Task: estimate the transition-state theory on HSE06-D3(BJ)//r²SCAN+rVV10 result for bis(ethylcyclopentadienyl)ruthenium adsorbed on a full inhibitor layer of acetylacetone (enol) (bound by Hacac + OH* → C5H7O2* + H2O; 2.8 per nm²) on Cu2O(100) surface bearing 5.6 bridging OH groups per nm², representing the native oxide of copper (at a gas pressure of 10 Pa, in a 1.43 nm² simulation cell) (remark: not checked against measurements; with estimated vibrations).
Answer: lg θeq for molecular adsorption at 250 °C, with no reactions considered -8.5

Q: What does rev-vdW-DF2 give for C adsorbed on Si-terminated PtSi(011) (axes b < a < c, 1.3 C atoms/nm², most stable site) (remark: this method missed its lab check on pure metals)?
A: The ΔE_ads(C) vs. CH4(g) − 2 H2(g) (< 0 exothermic) is 3.36 eV.

Task: estimate the RPBE ΔSCF on r²SCAN+rVV10 geometries result for an O atom (bonded to Ru, and to 3 Rh of the surface) of intact adsorbed RuO4 on clean Rh(111) (coverage 1.01 × 10¹⁴ cm⁻²) (remark: not checked against measurements; partly dissociated, with a bond stretched by over 18%; at best metastable, as a reacted form is lower).
Answer: ΔBE(O 1s) vs. O bonded to Ru in RuO4(g) (adsorbate-free surface work function Φ added) -4.36 eV

Q: What does r²SCAN+rVV10 give for a gain peak (mostly the symmetric C-H stretch of CH3 bonded to Si) in the infrared difference spectrum (after less before, reacting groups only, field normal to the surface, 20 cm-1 line width) of the step SiMe3Cl → SiMe3* + Cl* on pristine Si(100) in the p(2×2) asymmetric-dimer structure (cell area 1.2 nm²) (remark: the product may have lower forms)?
A: The harmonic frequency is 3007 cm⁻¹.